Computed values

- hydroxylated monoclinic HfO$_2$($\bar{1}$11) with terminal and bridging OH densities of 2.3 and 2.3 nm⁻² respectively, band of the Hf-N stretch of NH bonded to C and Hf (mixed with the skeletal bend at CH bonded to two C; bend of NH bonded to C and Hf; the higher in wavenumber of 2 such; one mode per cell) at the reacting site after the step OH* + aniline → NHPh* + H2O, 1.3 nm² surface cell: GGA-PBEsol (remark: such values missed their lab check in r2SCAN+rVV10; the product may have lower forms) harmonic wavenumber 584 cm-1